Calculated properties

[rev-vdW-DF2] CrOCl (space group P2/c, monoclinic): average Cr-site bond length (2 nearest neighbors) = 1.969 Å